[r2SCAN+rVV10] C13H20O7 (space group P21): electron density of states mass = 9.1 m_e, effective density of conduction states at 300 K = 6.9e+20 per cm³, distance to the next conduction band = 0.00 eV, hole mass = 33 m_e, hole density of states mass = 15 m_e, effective density of valence states at 300 K = 1.5e+21 per cm³
[r2SCAN+U] Cs2KCeBr6 (space group Fm-3m): field gradient Vzz (Cs) = 0.00 ×10²¹ V/m², field gradient Vzz (K) = 0.00 ×10²¹ V/m², field gradient Vzz (Ce) = 0.00 ×10²¹ V/m², field gradient Vzz (Br) = 3.61 ×10²¹ V/m², field gradient's asymmetry (Br) = 0.00, quadrupole coupling size (Br) = 26.9 MHz
[r2SCAN+rVV10] GaSiTe4 (space group I-4): unscreened plasma energy of free electrons = 2.70 eV, least unscreened plasma energy over polarisations = 2.59 eV, lowest plasmon = 16.41 eV, sunlight absorbed by an opaque piece = 68 %, daylight through a 10 nm film = 59 %, width of hyperbolic range = 0.00 eV
[r2SCAN+U] CsMg4Mn6O15 (space group Im-3m): states at the Fermi level per eV per atom of its element (Mn 3d) = 0.094, states at the Fermi level per eV per atom of its element (O 2p) = 0.036
[r2SCAN+rVV10] C24H20N2O6 (space group P-1): mean Bader basin volume (C) = 9.9 Å³, mean Bader basin volume (H) = 5.2 Å³, mean Bader basin volume (O) = 16.6 Å³, mean Bader basin volume (N) = 14.7 Å³
[r2SCAN+rVV10] InSiTe3 (space group P-31m): gap slope with pressure = -106 meV/GPa, calculated gap slope with log volume = 2.44 eV, calculated least direct gap slope with log volume = 0.49 eV, hydrostatic bulk modulus = 23.1 GPa
[HSE06] Ra3Ti3O8 (space group P-1): calculated least direct gap = 0.82 eV
[r2SCAN] KBaSbO4 (space group I4mm): energy of formation = -2.2 eV/atom
[r2SCAN] Ti3Ta2Al2 (space group R-3m): net moment = 0.0 μB/atom
[r2SCAN] V3Cr2Ru (space group P4/mmm): colour CIELAB (L*) = 82, colour CIELAB (a*) = 0.00, colour CIELAB (b*) = 0.00, colour CIELAB (C*) = 0.00
[r2SCAN] SrNi2GeAs (space group I4mm): interband ε2 (0.5 eV) = 32, interband ε2 (0.75 eV) = 24, interband ε2 (1 eV) = 13, interband ε2 (1.25 eV) = 11, interband ε2 (1.5 eV) = 16, interband ε2 (2 eV) = 15
[r2SCAN+U] Ti3O5 (trititanium pentoxide) (space group Cmc21): mean electron mass = 2.70 m_e